HfZrO4 (Pc), Rh on Hf's site, polar orthorhombic phase, Hf and Zr in alternate (001) planes, charge +1, spin 1, about C1 symmetry, nucleus: Zr with 7 O at 2.06 to 2.28 Å, 3.64 Å from the atom with the most spin / hybrid DFT (HSE06) (remark: hardly checked against measurements for such a metal; the isotropic part is numerically unsure by about 3 MHz; the isotropic part lacks core polarization) / smallest-magnitude principal value of the ⁹¹Zr hyperfine tensor -3.76 MHz / intermediate-magnitude principal value of the ⁹¹Zr hyperfine tensor -3.98 MHz / largest-magnitude principal value of the ⁹¹Zr hyperfine tensor -6.87 MHz
m-ZrO2, substitutional carbon impurity at the oxygen site paired with a substitutional silicon impurity at the zirconium site, charge +3, spin 1/2, on the O site with 3 Zr at a mean 2.09 Å, about C1 symmetry, nucleus: Zr with 7 O at 2.05 to 2.46 Å, 3.21 Å from the atom with the most spin / hybrid DFT (HSE06) (remark: the isotropic part is numerically unsure by about 3 MHz; the isotropic part lacks core polarization) / smallest-magnitude principal value of the ⁹¹Zr hyperfine tensor -22.7 MHz / intermediate-magnitude principal value of the ⁹¹Zr hyperfine tensor -22.9 MHz / largest-magnitude principal value of the ⁹¹Zr hyperfine tensor -31.2 MHz
monoclinic HfO2 (P21/c), substitutional zirconium impurity at the hafnium site paired with the copper interstitial, charge +2, spin 1/2, about C1 symmetry, nucleus: Zr with 7 O at 2.04 to 2.26 Å, part of the defect, 3.8 Å from the atom with the most spin / hybrid DFT (HSE06) (remark: hardly checked against measurements for such a metal; the isotropic part is numerically unsure by about 3 MHz; the isotropic part lacks core polarization) / smallest-magnitude principal value of the ⁹¹Zr hyperfine tensor -0.62 MHz / intermediate-magnitude principal value of the ⁹¹Zr hyperfine tensor -0.67 MHz / largest-magnitude principal value of the ⁹¹Zr hyperfine tensor -2.85 MHz
wurtzite AlN (P63mc), substitutional beryllium impurity at the aluminum site paired with a substitutional zirconium impurity at the aluminum site, charge +1, spin 1/2, about C1 symmetry, nucleus: Zr with 5 N at 2.02 to 2.90 Å, part of the defect, 3.79 Å from the atom with the most spin / hybrid DFT (HSE06) (remark: the isotropic part is numerically unsure by about 3 MHz; the isotropic part lacks core polarization) / smallest-magnitude principal value of the ⁹¹Zr hyperfine tensor -0.11 MHz / intermediate-magnitude principal value of the ⁹¹Zr hyperfine tensor 0.46 MHz / largest-magnitude principal value of the ⁹¹Zr hyperfine tensor 0.54 MHz
α-quartz SiO2 (P3221), substitutional sulfur impurity at the oxygen site paired with a substitutional zirconium impurity at the silicon site, charge +3, spin 1/2, about C1 symmetry, nucleus: Zr with 6 O at 1.88 to 2.63 Å, part of the defect, 3.82 Å from the atom with the most spin / hybrid DFT (HSE06) (remark: the isotropic part is numerically unsure by about 3 MHz; the isotropic part lacks core polarization) / smallest-magnitude principal value of the ⁹¹Zr hyperfine tensor 0.23 MHz / intermediate-magnitude principal value of the ⁹¹Zr hyperfine tensor 0.82 MHz / largest-magnitude principal value of the ⁹¹Zr hyperfine tensor 1.25 MHz
zircon (ZrSiO4), substitutional fluorine impurity at the oxygen site paired with an oxygen-site vacancy, charge 0, spin 1/2, about Cs symmetry, nucleus: Zr with 7 O at 2.10 to 2.29 Å, 3.01 Å from the atom with the most spin / hybrid DFT (HSE06) (remark: hardly checked against measurements for such a metal; this charge is never the stable one; much of the isotropic part may be the PAW potential's error; the isotropic part is numerically unsure by about 3 MHz; the orbital term is left out, and may be large; the isotropic part lacks core polarization) / smallest-magnitude principal value of the ⁹¹Zr hyperfine tensor -15.4 MHz / intermediate-magnitude principal value of the ⁹¹Zr hyperfine tensor -17.1 MHz / largest-magnitude principal value of the ⁹¹Zr hyperfine tensor -27.1 MHz